Computed values

Formula, Space group, Case, Theory, Remark, ¹³C isotropic hyperfine parameter a_iso [MHz], b(¹³C) (where A∥ = a + 2b) [MHz], Spin density integrated over the atom's Voronoi cell [electrons]
4H-SiC, P63mc, "F on C's site, 4H polytype, charge +2, spin 1/2, on the quasi-cubic site of C, about Cs symmetry, nucleus: C with 4 Si at 1.87 to 1.89 Å, 4.55 Å from the atom with the most spin, mean of 2 alike", PBEsol on HSE06 geometries, this charge is never the stable one, 19.4, 0.58, 0.010